Simulation summary

Within RPBE, Te-doped Cu Σ5 (210)[001] symmetric tilt grain boundary (fcc) (solute concentration at the boundary of 1 atom/0.86 nm²) (remark: only its sign in r2SCAN was checked against measurements) is found to have a Rice-Wang change in the work of separation per solute atom (negative if embrittling) (solute left where the cleavage finds it) of -1.94 eV.
Within r2SCAN, Si at the Σ5 (310)/[001] symmetric tilt GB in body-centred cubic Mo (solute concentration at the boundary of 1 atom/0.78 nm²) (remark: only its sign was checked against measurements) is found to have a Rice-Wang change in the work of separation per solute atom (negative if embrittling) (solute left where the cleavage finds it) of -1.02 eV and a change in the work of separation per area (solute left where the cleavage finds it) of -0.21 J/m².
niobium impurity at the CSL Σ7 (21-30)[0001] symmetric tilt boundary in close-packed hexagonal ruthenium (solute concentration at the boundary of 1 atom/0.61 nm²) was studied in r2SCAN (remark: only its sign was checked against measurements; the host has moments that may be an artifact), where its Rice-Wang change in the work of separation per solute atom (negative if embrittling) (solute at its most stable site on either fracture surface) equals 0.33 eV and its change in the work of separation per area (solute at its most stable site on either fracture surface) equals 0.09 J/m².
Within RPBE, chlorine solute at the Σ11[1-10](113) symmetrical tilt grain boundary in face-centered cubic iridium (solute concentration at the boundary of 1 atom/0.86 nm²) (remark: only its sign in r2SCAN was checked against measurements) is found to have a Rice-Wang change in the work of separation per solute atom (negative if embrittling) (solute at its most stable site on either fracture surface) of -5.54 eV.